formula, space group, system, method, theoretical VBM–CBM gap [eV]
NiAgCu2, #10, -, PBEsol+SOC, 0.00
BaCu2O3, Cmmm, -1% biaxial strain in the (001) plane, HSE, 0.00
IrRu7, #225, "[110], [001] shear strain component = +0.75%", GGA-PBEsol, 0.00
La2CuAu3Sn4, #115, "biaxial ε∥ = +1.6%, (110) plane", vdW-DF3-opt1, 0.00